DFT results

1. Ge2Bi2S5 (P-3m1), (0001) in-plane biaxial strain of +2.4%, no out-of-plane cell relaxation: r²SCAN+rVV10 median optical transition energy E_med 2.948 eV, total energy per atom referenced to zero strain 10.11 meV/atom, mean in-plane stress σ_∥ (positive = tensile) 2.911 GPa
2. CoFeBi2O8 (Cmmm): HSE06 theoretical energy band gap 0.00 eV
3. Cd3Zn3Se5Te (P3m1), biaxially strained by +1.6% in the (0001) plane: GLLB-SC orientationally averaged effective hole mass (harmonic average) 0.303 m0
4. NbMoSe4 (P-3m1): rev-vdW-DF2 V/N 21.2 A^3/atom
5. Sc2CuAgO4 (C2/m): PBEsol orientationally averaged effective hole mass (harmonic average) 1.291 m0
6. RbCuMnTe2 (I-4m2): MACE-MPA-0 (machine-learned potential) bulk modulus K 22 GPa
7. KBi2NbO6 (C2/m): r2SCAN average distance from the Bi site to its first coordination shell 2.479 angstrom
8. ScAgZrSe4 (Imma): HSE06 (remark: doubtful: it includes the strain energy of another functional's geometry) formation energy from the elements -1.43 eV per atom
9. CsIF2 (R-3m): r2SCAN electron effective mass 0.91 m0
10. ordered In0.5Al0.5Se (I-42d): PET-OMAD-S (machine-learned potential) V/N 26.7 A^3/atom
11. Ba2Ag2HfS5 (C2/m): PBEsol bulk modulus K 67 GPa
12. La2YBiTe2 (Imm2), uniaxial [001] strain of -1.2%: PET-OMat-S (machine-learned potential) V/N 33.4 A^3/atom
13. FeSnAl (I4mm): PBEsol ρ 7.325 g/cc, mean distance to the closest neighbouring atom 2.604 angstrom, cell length a 3.277 angstrom, c lattice constant 8.508 angstrom, average nearest-neighbor distance at the 10-coordinate Sn site 2.770 angstrom
14. Mn2FePt2CoAl2 (P-4m2): PBEsol net spin moment 1.13 μB/atom
15. Ca7Sb3O2 (I4/mmm): MACE-MPA-0 (machine-learned potential) (remark: without LO-TO splitting) ω_max(Γ) 275 1/cm
16. MgLaScO4 (Aem2): MACE-MPA-0 (machine-learned potential) formation energy from the elements -3.24 eV per atom